B₂PN, two-dimensional (2D) nanosheet; r2SCAN; ionization potential (IP) 5.01 eV
In₃Te₄ (Fd-3m, No. 227), neutral C in an interstitial position (Cᵢ), calculated in a cell of 28 atoms; PBE+D3 (remark: doubtful: the cells may differ in a second way, such as a distortion that only some of them made, so their differences needn't come from the stated change); electronic DOS in a window of about ±0.4 eV centered on the Fermi energy 0.252 states/eV per atom
HfNb₂TiO₈ (Cmm2, No. 35); PBE; electronic DOS in a window of about ±0.4 eV centered on the Fermi energy 0.449 states/eV per atom; DOS spin polarization near E_F 57.87 %; maximum local spin moment 0.484 μB
TaIrSi (Pnma), (010) surface, 7.6 Å film; PBEsol; average nearest-neighbor distance 2.456 Å; slab thickness d between the centres of the outermost atoms 6.054 Å; minimum interatomic distance 2.334 Å
CuZnO2 (P3m1), neutral Li interstitial, 36-atom cell; LDA; electronic DOS in a window of about ±0.4 eV centered on the Fermi energy 0.604 states/eV per atom
ZnSiN₂ (R3m, No. 160), B-on-Si substitution (BSi), 14.3% B doping; PBE; lattice parameter a 3.046 Å; c-axis lattice parameter 15.61 Å; mean distance between the dopant and the closest atom 1.426 Å; change in average atomic volume -3.170 %
Mg3Cd (P63/mmc), (0001) surface, 10.1 Å film; r2SCAN; work function 3.89 eV
Pd (Fm-3m); PBE; bulk modulus B_0 169 GPa; vs experimental value: bulk modulus = 180.8 GPa (300 K)
(100) FeB-type TiSi surface (Pnma, No. 62), 6.5-Å-thick slab; r2SCAN; E_surf 2.43 J/m2
TiAsCl, sheet; PBEsol; lattice parameter a 3.455 Å; thickness t measured between outermost atomic centres 3.020 Å
CuPt-ordered Ga2PAs (R3m); revPBE; formation enthalpy -0.38 eV per atom
Li₂LaAl (Fm-3m, No. 225), neutral La vacancy (VLa), supercell size: 32 atoms, reference: pure elements; PET-OMAD-S (machine-learned potential); defect formation energy 0.13 eV
mikasaite (Fe₂S₃O₁₂); PBEsol; lattice parameter a 8.281 Å; c-axis lattice parameter 22.38 Å; vs experimental value: a = 8.236, c = 22.179 Å (rhombohedral, single crystal, X-ray diffraction)
(101) La₂BiO₂ surface (I4/mmm, No. 139), 3.9-Å-thick slab; r2SCAN; electronic DOS in a window of about ±0.2 eV centered on the Fermi energy 0.401 states/eV per atom
CsTlP2S6 (Imm2); PBEsol; atomic volume 26.8 Å³ per atom
BaSnF₄ (P4/nmm, No. 129), two-dimensional (2D) nanosheet, 1-layer slab; revPBE+D3(BJ); ionization potential (IP) 5.54 eV